Simulation summary

Task: estimate the DFT-HSE06 result for Ta3MoSi2C2 (P3m1, No. 156).
Answer: calculated bandgap energy 0.00 eV

Q: What does r2SCAN+D3(BJ) give for RbKP2F8 (C2)?
A: The calculated bandgap energy is 4.96 eV.